{"formula": "W2SSe3", "case": "atomically thin sheet, uniaxially strained in-plane by +3%, normal to a shortest lattice vector, remaining dimensions unchanged", "xc": "PW91", "remark": "doubtful", "valence band maximum below the vacuum level [eV]": 5.21}
{"formula": "SnGeSeTe", "sg": "R3m", "xc": "LDA", "calculated smallest valence-to-conduction band gap at the same k-point [eV]": 0.396}
{"formula": "AlLaO3", "sg": "Imma, No. 74", "case": "+1.2% isotropic strain within the (001) plane", "xc": "PBEsol", "calculated smallest valence-to-conduction band gap at the same k-point [eV]": 3.817, "expt.": "unstrained AlLaO3 (perovskite, R-3c): band gap = 5.6 eV"}
{"formula": "Mn7CuC2", "sg": "P4/mmm, No. 123", "xc": "LDA", "remark": "doubtful", "E_f [eV/atom]": 0.15}
{"formula": "AlGa3As3Sb", "sg": "Cm, No. 8", "xc": "HSE06@PBE", "calculated Eg [eV]": 1.07}
{"formula": "Fe2GeC4", "sg": "Fd-3m, No. 227", "xc": "PBEsol", "average volume per atom [Å³/atom]": 9.7}
{"formula": "MnFeCo3Ni3", "sg": "P-4m2", "xc": "MEAM (force field)", "frequency of the lowest Γ-point optical mode (negative values denote imaginary frequencies) [cm^-1]": 139.1}
{"formula": "BiFeRu2", "sg": "Fm-3m, No. 225", "xc": "PBE", "remark": "doubtful", "average volume per atom [Å³/atom]": 16.1}
{"formula": "BaSrTi2O6", "sg": "Amm2", "xc": "PBE", "directional harmonic mean hole mass ⟨1/mh*⟩⁻¹ [m_e]": 1.293}
{"formula": "WMoTe4", "case": "sheet, -0.8% biaxial strain in its plane", "xc": "LDA", "frequency of the lowest Γ-point optical mode (negative values denote imaginary frequencies) [cm^-1]": 76.55}
{"formula": "NiAs-type MnSe", "sg": "P63/mmc", "case": "+2% biaxial strain in the (0001) plane", "xc": "PBE", "maximum spin magnetic moment on a single atom [Bohr magnetons]": 3.975, "E_strain [meV per atom]": 4.394, "avg. in-plane stress (+ = tension) [GPa]": 2.119}
{"formula": "SnSiO4", "sg": "Cmmm, No. 65", "xc": "LDA", "calculated smallest valence-to-conduction band gap at the same k-point [eV]": 2.055}
{"formula": "TiNbCN", "sg": "P4/mmm", "case": "on the lattice of ZrNbCN", "xc": "PBE", "average DOS within approximately ±0.2 eV of the Fermi level [states/eV per atom]": 0.442, "Fermi-surface average of vF [10⁵ m/s]": 6.484}
{"formula": "211 MAX phase AlV2C", "xc": "MACE-MPA-0 (machine-learned potential)", "average volume per atom [Å³/atom]": 12.1}
{"formula": "Hf4SiC", "sg": "Imma, No. 74", "xc": "PET-OMAD-S (machine-learned potential)", "frequency of the lowest Γ-point optical mode (negative values denote imaginary frequencies) [cm^-1]": 71.58}
{"formula": "Mg2AuNi", "sg": "P4/mmm, No. 123", "xc": "r2SCAN", "average DOS within approximately ±0.2 eV of the Fermi level [states/eV per atom]": 0.445, "Fermi-surface average of vF [10⁵ m/s]": 6.930}